DFT results

Formula & System & Theory & Remark & Onset energy of the oxygen K-edge NEXAFS spectrum at the 0.25 Mb level [eV] & O K-edge XAS centroid (528–548 eV) [eV] & E_peak (O K-edge XAS, peak 1 of 3) [eV] & Absorption peak position E_peak at the O K edge (peak 2 of 3) [eV] & Position of the 3rd of 3 oxygen K-edge X-ray absorption peaks [eV] \\
\hline
a-InGaZnO4 at a low density of 5.24 g/cm³ & O atom (neighbours Ga at 1.86 Å (which has 4 O), Zn at 1.95 Å (4 O), In at 2.11 Å (5 O)), defect-free, quenched sample 1, 1 eV broadening, energy scale calibrated to ZnO's measured peak & r2SCAN with half a core hole & such values missed their lab check; a learned potential made the glass & 531.60 & 538.79 & 536.3 & 538.2 & 544.5 \\